r2SCAN + T-matrix and Boltzmann transport run on zinc selenide ZnSe, silicon on the selenium site (SiSe), neutral defect with 2 unpaired electrons, concentration 1 × 10²⁰ cm⁻³ (remark: this method missed its lab check; leaves out scattering by the defect's spin or reorientation; rough, as its electronic state depends on the k-points) finished: lattice thermal conductivity κ_L at 300 K in the mass-only approximation for defect scattering = 17.1 W/m·K, κ_L (300 K, defect IFC perturbation only) = 9.28 W/m·K
HSE06 (partly with r2SCAN force constants) + T-matrix and Boltzmann transport run on 4H-SiC [P6₃mc, no. 186], titanium on the carbon site (TiC), 4H polytype, C(h) site, +1 charge state, 1 unpaired electron, off-site Ti akin to an interstitial adjacent to a vacancy, no phonon–carrier scattering, directional average (remark: the same calculation in r2SCAN missed its lab check on dopants that give free carriers; the defect's scattering is probably a little low; leaves out scattering by the defect's spin or reorientation; rough, as it's largely extrapolated to long waves; from a small supercell, whose images affect the defect strongly) finished: lattice thermal conductivity at 300 K for a defect concentration of 1 × 10²¹ cm⁻³ = 68.1 W/m·K
HSE06 (partly with r2SCAN force constants) + T-matrix and Boltzmann transport run on ZnInGaO4 [R3m], Ce on Zn's site, ordered model, charge +2, no free-carrier scattering, 1e20 defects/cm³, averaged over directions (remark: the same calculation in r2SCAN missed its lab check on dopants that give free carriers; the defect's scattering is probably a little low; the real, disordered material conducts heat much less well) finished: κ_L (300 K, defect IFC perturbation only) = 17.2 W/m·K
HSE06 (partly with r2SCAN force constants) + T-matrix and Boltzmann transport run on MgO [Fm-3m], B on O's site, neutral, 3 unpaired electrons, 1e20 defects/cm³ (remark: the same calculation in r2SCAN missed its lab check; leaves out scattering by the defect's spin or reorientation) finished: lattice thermal conductivity κ_L at 300 K in the mass-only approximation for defect scattering = 54.5 W/m·K, κ_L (300 K, defect IFC perturbation only) = 46.9 W/m·K
PBEsol (partly with r2SCAN force constants) + T-matrix and Boltzmann transport run on Si, sulfur at a substitutional site (SSi), charge state q = 0 (remark: the same calculation in r2SCAN missed its lab check; rough, as its electronic state depends on the k-points; the force constants are rough; sensitive to a small gap between the defect's levels) finished: phonon thermal conductivity at 300 K and a defect density of 1 × 10¹⁷ cm⁻³ = 131 W/m·K, lattice component of the thermal conductivity at 300 K with 1 × 10¹⁸ defects per cm³ = 127 W/m·K, κ_L at 300 K with 1 × 10¹⁹ defects/cm³ = 104 W/m·K, lattice contribution to the thermal conductivity at 300 K with 1 × 10²⁰ defects per cm³ = 55.5 W/m·K
r2SCAN + T-matrix and Boltzmann transport run on wurtzite BeO [P63mc], As on O's site, neutral, 1 unpaired electron, 1e20 defects/cm³, averaged over directions (remark: this method missed its lab check; leaves out scattering by the defect's spin or reorientation) finished: lattice thermal conductivity κ_L at 300 K in the mass-only approximation for defect scattering = 182 W/m·K, κ_L (300 K, defect IFC perturbation only) = 134 W/m·K
r2SCAN + T-matrix and Boltzmann transport run on Ge, boron interstitial defect (Bᵢ), net charge -1 per defect, number density 1 x 10^20/cm^3, scattering by free charge carriers excluded (remark: this method missed its lab check on dopants that give free carriers; rough, as its electronic state depends on the k-points) finished: phonon thermal conductivity at 300 K with mean free paths limited to 20 nm by boundary scattering = 5.96 W/m·K, phonon thermal conductivity at 300 K with mean free paths limited to 100 nm by boundary scattering = 10.3 W/m·K, phonon thermal conductivity at 300 K with mean free paths limited to 1000 nm by boundary scattering = 15.7 W/m·K
r2SCAN + T-matrix and Boltzmann transport run on zinc-blende InAs [F-43m], Au on In's site, neutral, 2 unpaired electrons (remark: this method missed its lab check; leaves out scattering by the defect's spin or reorientation; the host's gap nearly or wholly closes in this functional; sensitive to a small gap between the defect's levels) finished: phonon thermal conductivity at 300 K and a defect density of 1 × 10¹⁷ cm⁻³ = 24.0 W/m·K, lattice component of the thermal conductivity at 300 K with 1 × 10¹⁸ defects per cm³ = 22.6 W/m·K, κ_L at 300 K with 1 × 10¹⁹ defects/cm³ = 17.1 W/m·K, lattice contribution to the thermal conductivity at 300 K with 1 × 10²⁰ defects per cm³ = 9.13 W/m·K, lattice thermal conductivity at 300 K for a defect concentration of 1 × 10²¹ cm⁻³ = 3.61 W/m·K
PBEsol (partly with r2SCAN force constants) + T-matrix and Boltzmann transport run on cubic diamond (C), selenium at a substitutional site (SeC), q = +1, S = 1/2, n_def = 1 × 10²⁰ cm⁻³, no scattering by free electrons or holes (remark: the same calculation in r2SCAN missed its lab check on dopants that give free carriers; leaves out scattering by the defect's spin or reorientation; from a small supercell, whose images affect the defect strongly) finished: phonon thermal conductivity at 300 K with mean free paths limited to 20 nm by boundary scattering = 59.5 W/m·K, phonon thermal conductivity at 300 K with mean free paths limited to 100 nm by boundary scattering = 139 W/m·K, phonon thermal conductivity at 300 K with mean free paths limited to 1000 nm by boundary scattering = 214 W/m·K
HSE06 (partly with r2SCAN force constants) + T-matrix and Boltzmann transport run on zinc telluride ZnTe, antimony on the zinc site (SbZn), net charge +1 per defect, number density 1 x 10^20/cm^3, scattering by free charge carriers excluded (remark: the same calculation in r2SCAN missed its lab check on dopants that give free carriers; from a small supercell, whose images affect the defect strongly) finished: lattice thermal conductivity κ_L at 300 K in the mass-only approximation for defect scattering = 16.1 W/m·K
HSE06 (partly with r2SCAN force constants) + T-matrix and Boltzmann transport run on β-Si3N4 [P63/m], Bi on Si's site, charge -1, Bi relaxed off the site, like an interstitial beside a vacancy, no free-carrier scattering, averaged over directions (remark: the same calculation in r2SCAN missed its lab check on dopants that give free carriers; the defect's scattering is probably a little low; rough, as it's largely extrapolated to long waves; this method makes the pure crystal's conductivity far too high) finished: lattice thermal conductivity at 300 K for a defect concentration of 1 × 10²¹ cm⁻³ = 13.8 W/m·K
r2SCAN + T-matrix and Boltzmann transport run on gallium antimonide GaSb, sulfur on the antimony site (SSb), net charge +1 per defect, number density 1 x 10^20/cm^3, scattering by free charge carriers excluded (remark: this method missed its lab check on dopants that give free carriers; the defect's scattering is probably a little low) finished: κ_L (300 K, defect IFC perturbation only) = 29.2 W/m·K
PBEsol (partly with r2SCAN force constants) + T-matrix and Boltzmann transport run on zinc-blende BP [F4̄3m, no. 216], hydrogen on the phosphorus site (HP), net charge -1 e, 1 unpaired e⁻, H relaxed away from the ideal site, free-carrier scattering not included (remark: the same calculation in r2SCAN missed its lab check on dopants that give free carriers; leaves out scattering by the defect's spin or reorientation; from a small supercell, whose images affect the defect strongly) finished: phonon thermal conductivity at 300 K and a defect density of 1 × 10¹⁷ cm⁻³ = 490 W/m·K, lattice component of the thermal conductivity at 300 K with 1 × 10¹⁸ defects per cm³ = 450 W/m·K, κ_L at 300 K with 1 × 10¹⁹ defects/cm³ = 301 W/m·K, lattice contribution to the thermal conductivity at 300 K with 1 × 10²⁰ defects per cm³ = 121 W/m·K
HSE06 (partly with r2SCAN force constants) + T-matrix and Boltzmann transport run on wurtzite OZn, K at the Zn position, defect charge -1, concentration 1e20 cm⁻³, carrier-phonon scattering not included (remark: the same calculation in r2SCAN missed its lab check on dopants that give free carriers; the defect's scattering is probably a little low) finished: in-plane (⊥ c) lattice thermal conductivity at 300 K = 34.4 W/m·K, κ_ph(300 K) along c = 35.3 W/m·K
r2SCAN + T-matrix and Boltzmann transport run on zinc-blende Ge₀.₅Si₀.₅, rhodium on the germanium site (RhGe), ordered structure, neutral charge state with 1 unpaired electron, defect concentration 1×10²⁰ cm⁻³ (remark: this method missed its lab check; leaves out scattering by the defect's spin or reorientation; rough, as its electronic state depends on the k-points; the real, disordered material conducts heat much less well) finished: lattice thermal conductivity κ_L at 300 K in the mass-only approximation for defect scattering = 99.7 W/m·K, κ_L (300 K, defect IFC perturbation only) = 33.4 W/m·K
PBEsol (partly with r2SCAN force constants) + T-matrix and Boltzmann transport run on indium nitride InN, titanium on the indium site (TiIn), defects of charge +1, no scattering by free electrons or holes, mean over crystal directions (remark: the same calculation in r2SCAN missed its lab check on dopants that give free carriers; the defect's scattering is probably a little low; from a small supercell, whose images affect the defect strongly; the host's gap nearly or wholly closes in this functional) finished: phonon thermal conductivity at 300 K and a defect density of 1 × 10¹⁷ cm⁻³ = 112 W/m·K, lattice component of the thermal conductivity at 300 K with 1 × 10¹⁸ defects per cm³ = 110 W/m·K, κ_L at 300 K with 1 × 10¹⁹ defects/cm³ = 98.8 W/m·K, lattice contribution to the thermal conductivity at 300 K with 1 × 10²⁰ defects per cm³ = 64.8 W/m·K, lattice thermal conductivity at 300 K for a defect concentration of 1 × 10²¹ cm⁻³ = 27.5 W/m·K